Task: estimate the HSE06 hybrid DFT result for Ga replacing Ir in A15 Cr₃Ir (substitution level 1/8) (remark: doubtful: the cells may differ in a second way, such as a distortion that only some of them made, so their differences needn't come from the stated change).
Answer: mean density of states in a window of roughly ±0.4 eV centred on EF 0.741 states/eV per atom

Q: What does r2SCAN meta-GGA give for Y replacing Ba in monoclinic Ba₂V₂O₇ (space group C2/m) (16.7% Y-doped)?
A: The total spin moment ms of the cell is 1 Bohr magnetons and the maximum local spin moment is 0.188 Bohr magnetons.